DFT results

DD-PBE0 on HSE06 geometries run on diamond-cubic Ge in Fd-3m, In on Ge's site next to S on Ge's site, at the measured lattice, charge 0, spin 1/2, about C3v symmetry, nucleus: Ge with 4 Ge at 2.45 to 2.46 Å, 2.45 Å from the atom with the most spin, mean of 6 alike (remark: the cell is far too small for this state; sensitive to the k-mesh; the isotropic part lacks core polarization) finished: isotropic ⁷³Ge hyperfine coupling a = -7.68 MHz, axial ⁷³Ge hyperfine coupling b (A∥ = a + 2b) = -0.38 MHz
r2SCAN on HSE06 geometries run on rutile germania, v(O)–N(O), charge 0, spin 1/2, about C2v symmetry, nucleus: Ge with 6 O at 1.87 to 1.92 Å, 5.33 Å from the atom with the most spin, mean of 4 alike (remark: this charge is never the stable one; the isotropic part lacks core polarization) finished: isotropic ⁷³Ge hyperfine coupling a = -11.9 MHz, axial ⁷³Ge hyperfine coupling b (A∥ = a + 2b) = -0.10 MHz